Calculated properties

NpTlGeO5 [C2/c, No. 15] by r²SCAN → minimum germanium–oxygen bond distance d_min 1.77 Å, minimum neptunium–oxygen bond distance d_min 2.07 Å, minimum thallium–oxygen bond distance d_min 2.68 Å
NiMn2Ti3P6O24 [R3, No. 146] by r2SCAN+U → minimum phosphorus–oxygen bond distance d_min 1.48 Å, minimum titanium–oxygen bond distance d_min 1.87 Å, minimum nickel–oxygen bond distance d_min 1.98 Å, minimum manganese–oxygen bond distance d_min 2.16 Å
BiPd14Sb [P4/mmm, No. 123] by r²SCAN → closest Pd–Pd contact distance 2.75 Å, minimum palladium–antimony bond distance d_min 2.79 Å, minimum palladium–bismuth bond distance d_min 2.82 Å
Ca6Ag5Sb [Immm] by r²SCAN → minimum calcium–silver bond distance d_min 3.11 Å, minimum calcium–antimony bond distance d_min 3.21 Å
AcCrMoO6 [P312] by r2SCAN+U → minimum molybdenum–oxygen bond distance d_min 1.92 Å, minimum chromium–oxygen bond distance d_min 1.98 Å, minimum actinium–oxygen bond distance d_min 2.53 Å
Zn2Pd2Ca3As4 [P-3m1, No. 164] by r²SCAN → minimum palladium–arsenic bond distance d_min 2.42 Å, minimum zinc–arsenic bond distance d_min 2.54 Å, minimum calcium–arsenic bond distance d_min 3.03 Å, minimum calcium–palladium bond distance d_min 3.19 Å
CsNbF6 [R-3] by r²SCAN → minimum niobium–fluorine bond distance d_min 1.91 Å, minimum cesium–fluorine bond distance d_min 3.11 Å
Sc2TlKS4 [P-6m2, No. 187] by r²SCAN → minimum scandium–sulfur bond distance d_min 2.61 Å, minimum potassium–sulfur bond distance d_min 3.14 Å, minimum thallium–sulfur bond distance d_min 3.20 Å